DFT results

With r²SCAN, we obtain for a (11-20)-oriented Zr2CN surface (space group R-3m) (4.9-Å-thick slab) a DOS near E_F (about ±0.2 eV) of 0.351 states/eV per atom.

With PBE, we obtain for Cs2Li2BrCl3 (space group P-4m2) (remark: doubtful) a reciprocal of the direction-averaged inverse hole effective mass of 1.040 mₑ.